Si2CN4 (silicon carbodiimide nitride) (Aea2), H atom occupying a N lattice site (H_N), on the 8b site with 1 C neighbours at a mean 1.21 Å by DFT (r2SCAN) → distance between H and its nearest neighbor Si in the -3 charge state 1.47 angstrom, off-centre displacement of the H atom at charge -3 0.96 angstrom